| Formula | Space group | System | Method | Interatomic distance of the Si-Si neighbours stretched most by the load at 0% strain in shear [angstrom] | Interatomic distance of the Si-Si neighbours stretched most by the load at 1.4% strain in shear [angstrom] | Interatomic distance of the Si-Si neighbours stretched most by the load at 3.5% strain in shear [angstrom] | Interatomic distance of the Si-Si neighbours stretched most by the load at 7% strain in shear [angstrom] | Interatomic distance of the Si-Si neighbours stretched most by the load at 10.5% strain in shear [angstrom] | Interatomic distance of the Si-Si neighbours stretched most by the load at 14% strain in shear [angstrom] |
|---|---|---|---|---|---|---|---|---|---|
| Si (silicon) | Fd-3m | under (111)[11-2] shear, all other stress components relaxed | DFT (r2SCAN) | 2.356 | 2.356 | 2.357 | 2.360 | 2.365 | 2.372 |